Calculated properties

Q: What does M06-SX give for monoclinic strontium peroxide (SrO<sub>2</sub>) (C2/c, No. 15) (sheared by +1.5% between the [010] and [001] axes) (remark: doubtful: the differences between the cells may be largely numerical noise or rounding)?
A: The hole mass (harmonic mean over directions) is 1.577 m_e.

Task: estimate the DFT (PBEsol) result for trigonal Ag<sub>2</sub>CaS<sub>2</sub> (P-3m1, No. 164) (10 GPa).
Answer: hole mass (harmonic mean over directions) 0.384 m_e and median energy of the optical transitions 5.060 eV

Q: What does DFT-LDA give for monoclinic K<sub>2</sub>MgSiTeSe<sub>3</sub> (Cm, No. 8) (lattice parameters set to MgTl<sub>2</sub>SiTeSe<sub>3</sub> values) (remark: doubtful)?
A: The hole mass (harmonic mean over directions) is 0.719 m_e.

Q: What does DFT (PBEsol) give for trigonal cadmium metavanadate (CdV<sub>2</sub>O<sub>6</sub>) (P-31m, No. 162)?
A: The hole mass (harmonic mean over directions) is 0.829 m_e.

Task: estimate the r2SCAN+D3(BJ) result for monoclinic sulfur trioxide (SO<sub>3</sub>) (P2<sub>1</sub>/c, No. 14) (sheared by +2.25% between the [001] and [010] axes).
Answer: hole mass (harmonic mean over directions) 3.486 m_e, median energy of the optical transitions 11.61 eV, energy relative to the unstrained cell 0.196 meV/atom and shear stress 0.232 GPa

Task: estimate the rVV10 result for triclinic C<sub>4</sub>H<sub>8</sub>N<sub>2</sub>O<sub>2</sub>Se (P-1, No. 2) (+1% isotropic strain within the (010) plane) (remark: doubtful).
Answer: hole mass (harmonic mean over directions) 3.798 m_e

Task: estimate the r2SCAN meta-GGA result for tetragonal hafnium germanate (HfGeO<sub>4</sub>) (P-4m2, No. 115) (remark: doubtful).
Answer: hole mass (harmonic mean over directions) 1.628 m_e

Q: What does vdW-DF-cx give for Cs2LuScSe4 (R-3m)?
A: The hole mass (harmonic mean over directions) is 0.418 m_e.